interstitial H in amorphous InGaZnO4 of low density (4.75 g/cm³), 168-atom sample no. 4 by HISS + transition-state theory with r2SCAN prefactors (remark: a learned potential made the glass; the activation energy is too high, to judge by measurements) -> log10 D (cm²/s) at 100 °C, q = +1 -22.0, log10 D (cm²/s) at 200 °C, q = +1 -17.7, log10 D (cm²/s) at 300 °C, q = +1 -15.0, log10 D (cm²/s) at 400 °C, q = +1 -13.0